Simulation summary

1. Bi4Ag2PdLa2 (P4/nmm, tetragonal): r2SCAN+rVV10 volumetric mass density 9.90 g cm⁻³, formation energy ΔE_cp relative to the most competing phases 103 meV atom⁻¹, atomisation energy per atom 3.85 eV per atom, Fermi-level density of states 0.34 per eV per atom
2. Tl2PtCa (Cmcm, orthorhombic): r²SCAN volumetric mass density 11.13 g cm⁻³, formation energy ΔE_cp relative to the most competing phases 31 meV atom⁻¹, atomisation energy per atom 3.50 eV per atom, Fermi-level density of states 0.41 per eV per atom
3. Mn4GeSi3 (R3, rhombohedral): r²SCAN volumetric mass density 6.40 g cm⁻³, formation energy ΔE_cp relative to the most competing phases 70 meV atom⁻¹, atomisation energy per atom 4.09 eV per atom, Fermi-level density of states 0.29 per eV per atom
4. GeS2 (germanium disulphide) (Pmc2_1, orthorhombic): r2SCAN+rVV10 volumetric mass density 3.29 g cm⁻³, atomisation energy per atom 3.77 eV per atom [observed: GeS2 (phase not stated): density 2.942 g/cm³, cohesive energy 3.63 eV per atom (heats of formation)]
5. Tc4CN (P-6m2, hexagonal): r²SCAN volumetric mass density 10.32 g cm⁻³, formation energy ΔE_cp relative to the most competing phases -4 meV atom⁻¹, atomisation energy per atom 6.40 eV per atom, Fermi-level density of states 0.31 per eV per atom
6. FeMnF5 (Pnma, orthorhombic): r2SCAN+U volumetric mass density 3.69 g cm⁻³, formation energy ΔE_cp relative to the most competing phases 17 meV atom⁻¹
7. GeSe3 (Cmce, orthorhombic): r2SCAN+rVV10 volumetric mass density 4.51 g cm⁻³, formation energy ΔE_cp relative to the most competing phases 66 meV atom⁻¹, atomisation energy per atom 3.20 eV per atom [observed: GeSe3 (amorphous): density 4.355 g/cm³ (293 K)]
8. Mn2Au3Si (P21): r²SCAN volumetric mass density 13.03 g cm⁻³, formation energy ΔE_cp relative to the most competing phases 69 meV atom⁻¹, atomisation energy per atom 3.78 eV per atom, Fermi-level density of states 0.34 per eV per atom
9. AuPtAgO2 (P2/m, monoclinic): r²SCAN volumetric mass density 13.04 g cm⁻³, formation energy ΔE_cp relative to the most competing phases 48 meV atom⁻¹, atomisation energy per atom 3.89 eV per atom, Fermi-level density of states 0.18 per eV per atom
10. Ag4ZrAs3 (Cm, monoclinic): r2SCAN+rVV10 volumetric mass density 8.27 g cm⁻³, formation energy ΔE_cp relative to the most competing phases 45 meV atom⁻¹, atomisation energy per atom 3.81 eV per atom, Fermi-level density of states 0.20 per eV per atom
11. Ag2Cr5V3 (P4/nmm, tetragonal): r²SCAN volumetric mass density 7.44 g cm⁻³, formation energy ΔE_cp relative to the most competing phases 33 meV atom⁻¹, atomisation energy per atom 3.69 eV per atom, Fermi-level density of states 0.64 per eV per atom
12. Cu2PdNi (P4/mmm, tetragonal): GGA-PBEsol volumetric mass density 10.16 g cm⁻³, formation energy ΔE_cp relative to the most competing phases 68 meV atom⁻¹, Fermi-level density of states 0.80 per eV per atom
13. NbLa2O4 (I-42m, tetragonal): r²SCAN volumetric mass density 6.24 g cm⁻³, formation energy ΔE_cp relative to the most competing phases 453 meV atom⁻¹, atomisation energy per atom 6.51 eV per atom
14. NbMg (C2/m, monoclinic), spin polarisation off: r²SCAN volumetric mass density 4.79 g cm⁻³, atomisation energy per atom 4.05 eV per atom, Fermi-level density of states 0.879 per eV per atom
15. Cu2CTe3 (Imm2, orthorhombic): r2SCAN+rVV10 volumetric mass density 6.59 g cm⁻³, formation energy ΔE_cp relative to the most competing phases 479 meV atom⁻¹, atomisation energy per atom 3.48 eV per atom, Fermi-level density of states 0.29 per eV per atom
16. Ga2ZnSiO6 (Cmcm, orthorhombic): r²SCAN volumetric mass density 5.44 g cm⁻³, formation energy ΔE_cp relative to the most competing phases 38 meV atom⁻¹, atomisation energy per atom 5.16 eV per atom